Crystal & Symmetry & Case & lab value & Functional & Result \\
\hline
FePd & R-3m & - & FePd (CuAuI type, P4/mmm): ordered moment = 2.85 μB (for Fe) & LDA & DOS near E_F (about ±0.2 eV) 0.950 states/eV per atom; Fermi-surface average of v_F 3.599 10⁵ m/s; near-E_F spin polarization -68.64 %; maximum site-projected spin moment 2.836 μ_B \\
monoclinic GeO6Si2 & C2 & +2% strain applied along the [001] axis & - & HSE06@PBE & calculated bandgap energy 6.44 eV \\
tetragonal GaLa2O6Sc & P4/mmm & under 10 GPa pressure & - & LDA & atomic volume 11.5 Å³ per atom \\
GeZrTi2O8 & I-4m2 & - & - & PBEsol & reciprocal of the direction-averaged inverse hole effective mass 1.789 m0 \\